Computed values

compound; space group; case; method; unrelaxed E_sep (opening δ = 1.4 Å) [J m⁻²]; unrelaxed E_sep (opening δ = 1.9 Å) [J m⁻²]; unrelaxed E_sep (opening δ = 2.6 Å) [J m⁻²]; unrelaxed E_sep (opening δ = 3.6 Å) [J m⁻²]; rigid separation energy in the large-separation limit [J m⁻²]
titanium digermanide; Fddd; decohesion between adjacent (001) planes, C54 crystal, b axis shortest and c longest, split between planes spaced 2.19 Å, leaving titanium and germanium outermost on each half; DFT (r2SCAN); 2.777; 3.116; 3.322; 3.419; 3.457